DFT results

amorphous SiO2 surface with an OH density of 4.1 nm⁻², reaction O-H* + HfCp(NMe2)3 → O-Hf(C5H5)(NMe2)2* + HNMe2 (HfCp(NMe2)3 = (cyclopentadienyl)tris(dimethylamido)hafnium) at a full inhibitor layer of 1,2,4-triazole (bound by triazole + OH* → C2H2N3* + H2O; 3.4 per nm²), less one molecule per cell,, 1.45 nm² periodic slab model by rev-vdW-DF2//r2SCAN+rVV10 (remark: not checked against measurements; from a constrained structure, not a true saddle; one patch of a glass that a learned potential made; the slab has a lower form) → E_TS relative to the separated reactants -0.35 eV, activation barrier from the adsorbed state 0.51 eV, ΔE‡ shift of the TS level by the inhibitor (inhibited − uninhibited, best site on each) 1.12 eV